DFT results

Calculations on the etch step (*Ge)GeF3 + *Ge-F → *Ge + *Ge + GeF4(g) (GeF4 leaving, with a neighbour's F; once the site has reacted with 2 F2) on fluorine-terminated germanium (110) with one Ge-F bond per top-layer atom (1.36 nm² supercell) with HSE06-D3(BJ)//r2SCAN+rVV10 (remark: its k-points omit Γ, so the gap may be too wide) yield a theoretical Eg of the thin slab before reaction, surface states included of 2.37 eV, a HOMO level of the slab before the etch step (E_vac = 0) of -7.99 eV, a lowest unoccupied level of the slab relative to the vacuum level before reaction of -5.62 eV and a theoretical HOMO–LUMO gap of the thin slab at the transition state, including surface states of 1.72 eV.
With HSE06-D3(BJ)//r2SCAN+rVV10, we obtain for the reaction O-H* + O-Al(OMe)2* → (O)2Al(OMe)* + MeOH (later ligand exchange; following O-H* + Al(OMe)3 → O-Al(OMe)2* + MeOH; the grafted Al is bonded to one O and two OH of the surface) on hydroxylated α-Al₂O₃(0001) slab carrying 15.3 bridging OH groups per square nanometre (1.37 nm² surface cell) a theoretical thin-slab Eg including surface states prior to reaction of 5.64 eV, an E_HOMO (slab, vs. vacuum, before reaction) of -6.54 eV, a slab LUMO energy relative to vacuum before the reaction step of -0.90 eV, a theoretical HOMO–LUMO gap of the thin slab at the TS (including surface states) of 5.65 eV, a theoretical band gap of the thin slab after the reaction step (surface states included, any gas-phase product removed) of 5.74 eV and a slab HOMO energy vs. vacuum after reaction (any gas-phase product removed) of -6.62 eV.
Calculations on the etch step *Al + *NH + HF(g) + HF(g) → *Al-F + *NH-H + HF(g) (HF splitting its H-F bond over Al and NH, with a second HF as the proton's relay) on AlN(10-10) facet whose top Al atoms each carry one NH₂ and whose top N atoms each carry one H (0.93 nm² supercell) with HSE06-D3(BJ)//r2SCAN+rVV10 (remark: other bonds change too; the saddle covers only a later part of the step) yield a theoretical HOMO–LUMO gap of the thin slab at the transition state, including surface states of 4.83 eV.
Calculations on the etch step (*O)Si(OH)3 + H2O(g) → *OH + Si(OH)4(g) (H2O breaking the last Si-O back bond; once the site has reacted with 2 H2O) on amorphous Si₂N₂O surface with 1.7 NH₂/nm², 3.4 OH/nm² and 3.4 NH/nm² (reaction site: Si, initial bonds to O: 1.62, 1.62, 1.63 and 1.63 Å, bond broken: 1.62 Å, cell area: 1.18 nm²) with HSE06-D3(BJ)//r2SCAN+rVV10 (remark: its edge-sharing tetrahedra may be unusually reactive; one patch of a glass that a learned potential made; one site of one small amorphous model; the surface is metastable, as it has a lower form) yield a theoretical band gap Eg of the thin slab after reaction (surface states included, any gas-phase product removed) of 5.29 eV, a slab HOMO energy vs. vacuum after reaction, with any gas-phase product removed of -6.74 eV and a vacuum-aligned lowest unoccupied level of the product slab, free of gaseous products of -1.46 eV.
Calculations on the reaction Ta(NMe2)5 → Ta(NMe2)4* + NMe2* (dissociative adsorption) on clean, OH-free siloxane surface of α-quartz SiO₂(0001) (1.44 nm² surface cell) with r2SCAN+rVV10 (remark: another bond may react more easily; may be largely strain; one edge is a state of the slab's back) yield a theoretical band gap Eg of the thin slab with its surface states in the product-adsorbed configuration of 3.19 eV.
Calculations on the etch step (*Si)SiF3 + *Ge-F → *Si-*Ge + SiF4(g), where the two that stay were already bonded before the step (SiF4 leaving, with a neighbour's F; once the site has reacted with 2 F2) on (2×1)-reconstructed Si₀.₅Ge₀.₅(100) surface with each dimer atom terminated by one fluorine atom (reactant geometry at the Si center: r(Si-F) = 1.56, 1.58, 1.60 Å, r(Si-Si) = 2.33 Å, the 2.33 Å bond dissociates, in-plane cell area 1.22 nm²) with HSE06-D3(BJ)//r2SCAN+rVV10 (remark: its k-points omit Γ, so the gap may be too wide; one random arrangement of the alloy) yield a theoretical Eg of the thin slab before reaction, surface states included of 2.07 eV, a HOMO level of the slab before the etch step (E_vac = 0) of -7.49 eV, a lowest unoccupied level of the slab relative to the vacuum level before reaction of -5.42 eV and a theoretical HOMO–LUMO gap of the thin slab at the transition state, including surface states of 2.01 eV.
Calculations on the etch step (*Si)(*SiH)2SiH + H2O2(g) → (*SiH)2SiH(OH) + *Si(OH) (H2O2 breaking the Si-Si back bond) on hydrogen-terminated silicon (110) with one Si-H bond per top-layer atom (1.25 nm² supercell) with HSE06-D3(BJ)//r2SCAN+rVV10 (remark: its k-points omit Γ, so the gap may be too wide) yield a theoretical Eg of the thin slab before reaction, surface states included of 2.51 eV, a HOMO level of the slab before the etch step (E_vac = 0) of -5.54 eV, a lowest unoccupied level of the slab relative to the vacuum level before reaction of -3.03 eV, a theoretical band gap Eg of the thin slab after reaction (surface states included, any gas-phase product removed) of 2.53 eV, a slab HOMO energy vs. vacuum after reaction, with any gas-phase product removed of -5.30 eV and a vacuum-aligned lowest unoccupied level of the product slab, free of gaseous products of -2.77 eV.
Calculations on a neutral P atom on C's site in H-covered 4H-SiC(11-20) (1.07 nm² cell) with HSE06-D3(BJ)//r2SCAN+rVV10 (remark: its k-points omit Γ, so the gap may be too wide) yield a theoretical thin-slab gap with P located in the top atomic layer of 1.55 eV, a HOMO energy of the slab with P in the top atomic layer vs. vacuum of -4.01 eV, an E_LUMO of the slab with P in the outermost atomic layer, referenced to the vacuum level of -2.47 eV, a theoretical gap between the slab's highest occupied and lowest unoccupied levels, surface states included, P in atomic layer 2 of 1.47 eV, a slab HOMO w.r.t. the vacuum level, P in the second atomic plane of -3.70 eV and a LUMO of the slab with P in the second atomic layer vs. vacuum of -2.23 eV.
With HSE06-D3(BJ)//r2SCAN+rVV10, we obtain for the etch step *SnBr + HBr(g) → *SnBr-Br + H (on 1 O) (HBr splitting its H-Br bond; once the site has reacted with 1 HBr) on bare rutile SnO2(110) (1.29 nm² cell) (remark: sensitive to the slab's thickness; the saddle covers only a later part of the step) a theoretical HOMO–LUMO gap of the thin slab at the transition state, including surface states of 1.70 eV.
Calculations on the reaction N2H4(g) + H* → N2H3* + H2(g) (exchange with a surface group; the molecule's H atom bonds to the surface group's H atom, and the rest of the molecule stays on the surface) at a surface Ga atom on otherwise clean GaN(11-20) surface (1.14 nm² surface cell) with HSE06-D3(BJ)//r2SCAN+rVV10 (remark: its k-points omit Γ, so the gap may be too wide) yield a theoretical thin-slab Eg including surface states prior to reaction of 3.52 eV, an E_HOMO (slab, vs. vacuum, before reaction) of -6.19 eV, a slab LUMO energy relative to vacuum before the reaction step of -2.67 eV, a theoretical HOMO–LUMO gap of the thin slab at the TS (including surface states) of 3.84 eV, a theoretical band gap of the thin slab after the reaction step (surface states included, any gas-phase product removed) of 3.80 eV and a slab HOMO energy vs. vacuum after reaction (any gas-phase product removed) of -6.10 eV.
Calculations on the etch step *PH2 + *PH → *P + PH3(g) (PH3 forming from PH2 and a neighbouring PH; once the site has reacted with 3 HBr) on bare GaP(110) (1.25 nm² cell) with r2SCAN+rVV10 (remark: its k-points omit Γ, so the gap may be too wide) yield a theoretical HOMO–LUMO gap of the thin slab at the transition state, including surface states of 1.65 eV.
With HSE06-D3(BJ)//r2SCAN+rVV10, we obtain for a neutral N atom on Si's site in H-saturated Si(001)-(2×1) with in-plane strain εxx = εyy = −3.0% (2.22 nm² surface cell) (remark: its k-points omit Γ, so the gap may be too wide) a theoretical gap of the thin slab with its surface states (with N in the top atomic layer, without that site's H) of 1.55 eV, a highest occupied level of the slab (with N in the top atomic layer, without that site's H, relative to vacuum) of -5.13 eV and a lowest unoccupied level of the slab (with N in the top atomic layer, without that site's H, relative to vacuum) of -3.58 eV.
Calculations on the reaction N-H* + SiH3(NsBu2) → N-SiH3* + HNsBu2 (first ligand exchange; NsBu2 = di-sec-butylamido) on β-Si₃N₄(0001) with respective NH₂ and NH surface densities of 6.0 and 6.0 nm⁻² (1.50 nm² surface cell) with r2SCAN+rVV10 yield a theoretical thin-slab Eg including surface states prior to reaction of 3.70 eV, a theoretical HOMO–LUMO gap of the thin slab at the TS (including surface states) of 3.69 eV and a theoretical band gap of the thin slab after the reaction step (surface states included, any gas-phase product removed) of 3.90 eV.
Calculations on the reaction SiMe3(NHSiMe3) → SiMe3* + NHSiMe3* (dissociative adsorption) on bare (-111) surface of monoclinic HfO₂ (1.31 nm² surface cell) with HSE06-D3(BJ)//r2SCAN+rVV10 yield a theoretical thin-slab Eg including surface states prior to reaction of 5.62 eV, an E_HOMO (slab, vs. vacuum, before reaction) of -7.55 eV, a slab LUMO energy relative to vacuum before the reaction step of -1.94 eV, a theoretical HOMO–LUMO gap of the thin slab at the TS (including surface states) of 4.57 eV and a theoretical band gap Eg of the thin slab with its surface states in the product-adsorbed configuration of 5.38 eV.
Calculations on the etch step *GaF + HF(g) → *GaF-F + H (on 1 O), where F is shared with Ga (HF splitting its H-F bond; once the site has reacted with 1 HF) on bare β-Ga2O3(010) (1.37 nm² cell) with HSE06-D3(BJ)//r2SCAN+rVV10 (remark: a surface atom is also pulled from its site; the surface is metastable, as it has a lower form) yield a theoretical energy gap Eg of the thin slab with its surface states after reaction, before product desorption of 3.01 eV.
Calculations on the reaction NH3(g) + H* → NH2* + H2(g) (exchange with a surface group; the two bonds swap partners) at a surface Si atom on H-covered 4H-SiC(11-20) (1.07 nm² cell) with HSE06-D3(BJ)//r2SCAN+rVV10 (remark: its k-points omit Γ, so the gap may be too wide) yield a theoretical thin-slab Eg including surface states prior to reaction of 4.53 eV, an E_HOMO (slab, vs. vacuum, before reaction) of -5.99 eV, a slab LUMO energy relative to vacuum before the reaction step of -1.46 eV, a theoretical HOMO–LUMO gap of the thin slab at the TS (including surface states) of 4.43 eV, a theoretical band gap of the thin slab after the reaction step (surface states included, any gas-phase product removed) of 4.52 eV and a slab HOMO energy vs. vacuum after reaction (any gas-phase product removed) of -5.74 eV.
Calculations on the etch step *AsH2 + *AsH → *As + AsH3(g) (AsH3 forming from AsH2 and a neighbouring AsH; once the site has reacted with 3 HF) on bare GaAs(110) (1.35 nm² cell) with HSE06-D3(BJ)//r2SCAN+rVV10 (remark: its k-points omit Γ, so the gap may be too wide; the initial surface may have a lower form; the reference surface relaxed to a lower form) yield a theoretical Eg of the thin slab before reaction, surface states included of 2.13 eV, a HOMO level of the slab before the etch step (E_vac = 0) of -5.53 eV and a lowest unoccupied level of the slab relative to the vacuum level before reaction of -3.40 eV.
With HSE06-D3(BJ)//r2SCAN+rVV10, we obtain for the reaction O-H* + O-Mg(EtCp)* → (O)2Mg* + EtCpH (later ligand exchange; following O-H* + Mg(EtCp)2 → O-Mg(EtCp)* + EtCpH; the grafted Mg is bonded to one O and two OH of the surface) on hydroxylated MgO(111), with 13.1 bridging OH per nm² (0.91 nm² surface cell) a theoretical thin-slab Eg including surface states prior to reaction of 3.25 eV, an E_HOMO (slab, vs. vacuum, before reaction) of -5.64 eV, a slab LUMO energy relative to vacuum before the reaction step of -2.39 eV, a theoretical band gap of the thin slab after the reaction step (surface states included, any gas-phase product removed) of 3.46 eV, a slab HOMO energy vs. vacuum after reaction (any gas-phase product removed) of -4.50 eV and a vacuum-aligned lowest empty level of the slab after reaction and purge of any gaseous product of -1.03 eV.
Calculations on a neutral Ga atom on Si's site in (11-20) face of 4H-SiC terminated by hydrogen (1.07 nm² surface cell) with HSE06-D3(BJ)//r2SCAN+rVV10 (remark: its electronic state is in doubt; its k-points omit Γ, so the gap may be too wide) yield a theoretical gap of the thin slab with its surface states (with Ga in the fourth atomic layer) of 0.41 eV, a highest occupied level of the slab (with Ga in the fourth atomic layer, relative to vacuum) of -5.78 eV, a lowest unoccupied level of the slab (with Ga in the fourth atomic layer, relative to vacuum) of -5.37 eV, a theoretical gap of the thin slab with its surface states (with Ga in the fifth atomic layer) of 0.41 eV, a highest occupied level of the slab (with Ga in the fifth atomic layer, relative to vacuum) of -5.78 eV and a lowest unoccupied level of the slab (with Ga in the fifth atomic layer, relative to vacuum) of -5.37 eV.
Calculations on the etch step (*Cl)3(*O)(*OH)ZrCl → the surface without it + ZrCl4(g) (ZrCl4 leaving; once the site has reacted with 4 HCl) on bare monoclinic ZrO₂(001) slab (1.07 nm² supercell) with HSE06-D3(BJ)//r2SCAN+rVV10 (remark: the surface is metastable, as it has a lower form) yield a theoretical Eg of the thin slab before reaction, surface states included of 4.51 eV, a HOMO level of the slab before the etch step (E_vac = 0) of -8.06 eV, a lowest unoccupied level of the slab relative to the vacuum level before reaction of -3.55 eV, a theoretical band gap Eg of the thin slab after reaction (surface states included, any gas-phase product removed) of 5.06 eV, a slab HOMO energy vs. vacuum after reaction, with any gas-phase product removed of -6.92 eV and a vacuum-aligned lowest unoccupied level of the product slab, free of gaseous products of -1.87 eV.